When Ca2Au2PbBi (P3m1) is calculated with linear response in PBEsol, the total EPC strength is 0.29.

When LaOs2Si2 (I4/mmm) is calculated with DFT (PBEsol), the maximum-to-minimum directional resistivity ratio is 2.28, the phonon contribution to the resistivity at room temperature along the best-conducting axis is 10.81 uOhm cm, the resistivity of a square wire of width 8 nm at room temperature is 19.6 uOhm cm, the Drude relaxation time at room temperature is 14.7 fs, the Drude plasma frequency ω$_{p}$ from PBEsol is 4.38 eV and the phonon contribution to the electrical resistivity at 77 K (Ziman formula) is 2.78 uOhm cm.

When rhombohedral LiCuF$_{2}$ (R$\bar{3}$m) is calculated with r2SCAN+rVV10, the enthalpy of formation is -2.24 eV per atom.

When orthorhombic RbLa$_{2}$CuTe$_{4}$ (Cmcm) is calculated with r2SCAN meta-GGA, the enthalpy of formation is -1.49 eV per atom.

We ran PBE with independent particles and HSE06's gap, where absorption reaches 1 per μm on hexagonal potassium dichloroiodate (P6$_{3}$/mmc) (gap: HSE06, wavelength: 589, thickness: 500) and found that its absorption onset (α = 1 μm⁻¹) is 4.15 eV.

When hexagonal Zr$_{5}$Si$_{3}$C (P6$_{3}$/mcm) is calculated with a learned potential, at 300 K with vibrations, on a structure that the potential relaxed and DFT didn't, the mean atomic volume at room temperature from a machine-learned force field with lattice vibrations is 17.10 A^3/atom.

When tetragonal Tl$_{2}$BaSrF$_{6}$ (P4mm) is calculated with HSE06 hybrid DFT, the ε$_{∞}$ is 2.62, the lowest optical phonon frequency is 29 cm^-1 and the highest vibrational frequency is 350 cm^-1.

When orthorhombic Zn$_{2}$SbBF$_{4}$ (P2$_{1}$2$_{1}$2$_{1}$) is calculated with HSE06 hybrid DFT, the calculated electronic band gap is 3.43 eV.

We ran HSE06 hybrid DFT on tetragonal Au$_{2}$BrCl (I4$_{1}$md) and found that its calculated electronic band gap is 2.28 eV.

We ran r2SCAN, from the optical spectrum on TiOCl (Pmmn) and found that its plasma frequency of the Drude term is 3.18 eV.

When rhombohedral ZnTiMoO$_{6}$ (R3) is calculated with r2SCAN meta-GGA, the net spin moment is 0.00 μ_B/atom.

We ran r2SCAN meta-GGA on trigonal BiGaWO₆ (P312) and found that its net spin moment is 0.00 μ_B/atom.